crystal; space group; theory; result
Pd3NaO4; #223; DFT (r2SCAN); "real permittivity ε′ at 633 nm 5.7; imaginary part of the relative permittivity at 633 nm 10"
MnCuSbO6; #102; r2SCAN+U; cell volume per atom 10.2 Å³/atom
Ba2CO3F2; #60; DFT (r2SCAN); cell volume per atom 16.1 Å³/atom
Al2Cu2PdFeHf2; #115; r2SCAN with spin–orbit coupling; "anisotropy constant K -0.095 MJ/m³; magneto-crystalline anisotropy energy E_MCA -0.071 meV per magnetic atom"
GaPt6Sc; #123; DFT (r2SCAN); "Ga 4p orbital occupancy per atom 2.1; barycentre of the filled part of the Ga 4p band referenced to the Fermi energy -5.00 eV"
Zr2Nb2Rh; I4/mmm; DFT (r2SCAN); "stiffness matrix element C11 223 GPa; stiffness matrix element C12 116 GPa; stiffness matrix element C13 114 GPa; stiffness matrix element C33 237 GPa; stiffness matrix element C44 46.2 GPa; stiffness matrix element C66 39.9 GPa"
CeCaTlBr6; #163; r2SCAN+U; magnetic moment 0.11 μB/atom
RuNiV6; #200; DFT (r2SCAN); "imaginary part of the interband dielectric function at 0.5 eV 112; imaginary part of the interband dielectric function at 0.75 eV 67; imaginary part of the interband dielectric function at 1 eV 71; imaginary part of the interband dielectric function at 1.25 eV 72; imaginary part of the interband dielectric function at 1.5 eV 56; imaginary part of the interband dielectric function at 2 eV 34"
Sn4Au2La3; #12; DFT (r2SCAN); "CIELAB lightness 73; CIELAB red-green coordinate a* 2; b* (CIELAB color) -1; chroma in the CIE L*a*b* colour space 3"
RbFrAs3; #69; r2SCAN+rVV10; "Rb 4p orbital occupancy per atom 6.0; VBM-referenced center of mass of the occupied Rb 4p partial DOS -11.93 eV; As 4s orbital occupancy per atom 1.7; VBM-referenced center of mass of the occupied As 4s partial DOS -10.87 eV; As 4p orbital occupancy per atom 3.7; VBM-referenced center of mass of the occupied As 4p partial DOS -2.95 eV"
Nb6Ta; #139; DFT (r2SCAN); "average Bader volume per Ta atom 19.0 Å3; average Bader volume per Nb atom 17.9 Å3"
C10H5Cl2NO2; P-1; r2SCAN+rVV10; compression modulus 14 GPa